Simulation summary

- CdZn7(O2)8 (R-3, #148): r²SCANh formation enthalpy -0.85 eV/atom
- Fe4Ni (Fmmm), (001) surface: DFT-r2SCAN (remark: on the Fe side of (001), with the saddle 0.33 eV below the gas) DFT-r2SCAN reaction barrier for H2 dissociation starting from the free molecule and clean surface 0 eV
- Lu3ScS6 (R3): DFT-r2SCAN bulk elastic modulus 83 GPa
- LiPdAl2 (Fm-3m, #225): DFT-r2SCAN formation enthalpy -0.65 eV/atom
- Sb(BF4)F4 (P21/c, #14): DD-r²SCANH with spin-orbit coupling lowest direct band-to-band transition energy minus band gap in DD-r2SCANH 0.00 eV
- Ca2TiWO6 (P21/c): r²SCAN+U formation enthalpy -3.03 eV/atom
- Al8Ge (I4/mmm, #139): DFT-r2SCAN elastic shear modulus 31 GPa, tensile modulus 84 GPa
- ThNi2Sn2(111) slab (P4/nmm, #129), spin-paired calculation: DFT-r2SCAN work function φ 4.05 eV